First-principles data

DFT-r2SCAN run on diamond cubic Si (Fd-3m), B on Si's site next to Pt on Si's site, charge -1, Cs symmetry, local vibrational mode: the highest of 3, mainly a stretch of Si-B finished: fractional contribution of the defect's boron atom to the kinetic energy of the mode = 0.82, squared amplitude of the normalized mass-weighted eigenvector on a Si atom 2.01 Å from the defect B = 0.15, displacement angle θ relative to ⟨111⟩ (defect B) = 13 degrees